Calculated properties

r2SCAN+rVV10 predicts that RbSiF5 [P21/c] has a magnetic moment of 0.00 μ_B/atom.

r2SCAN meta-GGA predicts that CaNiZn2 [Cmcm] has a magnetic moment of 0.00 μ_B/atom.

r2SCAN meta-GGA gives CoAl2 [Fd-3m] a magnetic moment of 0.00 μ_B/atom.

r2SCAN+rVV10 predicts that KNdTe2 [R-3m] (remark: 4f moments left out) has a magnetic moment of 0.00 μ_B/atom.

r2SCAN meta-GGA gives MgPd2In [I4/mmm] a magnetic moment of 0.00 μ_B/atom.

r2SCAN meta-GGA predicts that CsGaH3 [P-1] has a magnetic moment of 0.00 μ_B/atom.

r2SCAN meta-GGA gives Bi2PdO4 [P4/ncc] a magnetic moment of 0.00 μ_B/atom.

r2SCAN meta-GGA predicts that Co5Rh16Ge7 [P4/mmm] has a magnetic moment of 0.54 μ_B/atom.

r2SCAN+U predicts that BaNiAs2O7 [P-1] has a magnetic moment of 0.00 μ_B/atom.

r2SCAN+U gives Ca14Ti13H2O39 [Pm] a magnetic moment of 0.00 μ_B/atom.

r2SCAN meta-GGA predicts that LiSc5Hf2(AsO4)8 [I-42m] has a magnetic moment of 0.00 μ_B/atom.

HSE06 hybrid DFT predicts that BaSr2SiO5 [I4/mcm] has a magnetic moment of 0.00 μ_B/atom.

DFT (PBEsol) predicts that NbO-type MoN has a magnetic moment of 0.00 μ_B/atom.

optB86b-vdW predicts that Ga3Te2S [C2/m] has a magnetic moment of 0.00 μ_B/atom.

r2SCAN meta-GGA predicts that RbAgTe [Pmma] has a magnetic moment of 0.00 μ_B/atom.

r2SCAN meta-GGA gives Na2Y4SnSe2S6 [C2/m] a magnetic moment of 0.00 μ_B/atom.